First-principles data

We ran r2SCAN on grain-boundary Sn in bcc Mo, S3 (111)[11̄0] symmetric tilt boundary (replacing molybdenum 2.9 Å from the grain-boundary plane, one solute atom for every 0.69 nm²) (remark: this method missed its lab check) and found that its segregation energy relative to a substitutional site in bulk Mo (negative = favorable segregation) is -0.06 eV.
We ran PBEsol on Ta at the coincidence interface of Mo(110) with TiN(001) (one solute atom per 0.84 nm², matched at 12:10 surface cells, rotated by 26.2°, TiN strained by -1.9% and -4.1%) (remark: not checked against measurements; an idealized interface, with no sites tried inside the TiN) and found that its energy change on moving the solute from a substitutional site in bulk Mo to the most stable segregation site is -0.09 eV.
We ran RPBE on Al at the coincidence interface of Mo(110) with Si-terminated 3C-SiC(111) (one solute atom per 0.84 nm², matched at 6:5 surface cells, rotated by 19.5°, SiC strained by 2.3% and 0.2%) (remark: not checked against measurements; an idealized interface, with no sites tried inside the SiC) and found that its energy change on moving the solute from a substitutional site in bulk Mo to the most stable segregation site is 0.10 eV.
When Si segregant at the Ta-terminated Mo(110)/WC-type TaN(0001) coincidence interface (area per solute 1.05 nm², supercell with 15:14 surface cells, rotation angle 0.4°, in-plane strains in TaN of 1.4% and -0.7%) is calculated with r2SCAN (remark: not checked against measurements; an idealized interface, with no sites tried inside the TaN), the energy change on moving the solute from a substitutional site in bulk Mo to the most stable segregation site is -0.39 eV.
When Zn at the coincidence interface of Mo(110) with Al-terminated α-Al2O3(0001) (substituting on the most compressed Mo site, one solute atom per 0.77 nm², matched at 11:4 surface cells, rotated by 7.1°, Al2O3 strained by 2.4% and -3.9%) is calculated with r2SCAN (remark: not checked against measurements; an idealized interface, with no sites tried inside the Al2O3; the cell's two interfaces act on each other across the thin layer), the segregation energy relative to a substitutional site in bulk Mo (negative = favorable segregation) is -0.43 eV.
We ran r2SCAN on Ta at the coincidence interface of Mo(110) with bcc Ta(110) (Γ = 1/0.63 atoms/nm², 9:8 interface supercell, twisted by 19.5°, Ta lattice strained 1.1% and 1.1%) (remark: not checked against measurements; an idealized interface, with no sites tried inside the Ta; an atom of the conductor has entered the other material) and found that its energy change on moving the solute from a substitutional site in bulk Mo to the most stable segregation site is 0.08 eV.
When chlorine at the coincidence-lattice interface of molybdenum (110) with the oxygen-terminated (0001) face of α-quartz SiO₂ (area per solute 1.19 nm², supercell with 17:6 surface cells, rotation angle 4.7°, in-plane strains in SiO₂ of -0.9% and -4.3%) is calculated with PBEsol (remark: not checked against measurements; an idealized interface, with no sites tried inside the SiO2; the partner has distorted), the energy change on moving the solute from a substitutional site in bulk Mo to the most stable segregation site is -4.00 eV.
We ran r2SCAN on Cl at the Mo(110)/N-terminated wurtzite AlN(0001̄) coincidence interface (solute replacing Mo, d = 0.9 Å from the interface plane, solute density 1/0.84 nm⁻², coincidence cell 6:5, twist 19.5°, ε(AlN) = 1.4%, -0.6%) (remark: not checked against measurements; an idealized interface, with no sites tried inside the AlN) and found that its segregation energy relative to a substitutional site in bulk Mo (negative = favorable segregation) is -2.21 eV.
We ran r2SCAN on Mg-segregated Mo(110)/Ru(0001) coincidence interface (Γ = 1/1.05 atoms/nm², 15:16 interface supercell, twisted by 24.7°, Ru lattice strained 3% and 0.9%) (remark: not checked against measurements; an idealized interface, with no sites tried inside the Ru) and found that its energy change on moving the solute from a substitutional site in bulk Mo to the most stable segregation site is -0.40 eV.
When nickel at the coincidence-lattice interface of molybdenum (110) with the (0001) face of β-phase Si₃N₄ (area per solute 1.05 nm², supercell with 15:2 surface cells, rotation angle 19.5°, in-plane strains in Si₃N₄ of 3.6% and 1.5%) is calculated with PBEsol (remark: not checked against measurements; an idealized interface, with no sites tried inside the Si3N4), the energy change on moving the solute from a substitutional site in bulk Mo to the most stable segregation site is -1.64 eV.